Calculated properties

When ordered Li₃Ba₀.₅Ca₁.₅PN₄ (P3̄m1) is calculated with r2SCAN, the bulk modulus B is 76 GPa.
We ran RPBE on Cu₃Ni₁₂V₄Zn(001) surface (P2₁/m) and found that its DFT-RPBE adsorption energy E_ads of H is -0.18 eV, its DFT-RPBE adsorption energy E_ads of S is -0.95 eV and its DFT-RPBE ΔΔE_ads(H − S) is 0.77 eV.
We ran r2SCAN+rVV10 on the (001) surface of LiIn2AsSe2 (I-4m2) and found that its IP is 4.79 eV.
We ran r2SCAN on MgNiPt₂ (I4/mmm) and found that its formation energy from the elements is -0.50 eV atom⁻¹.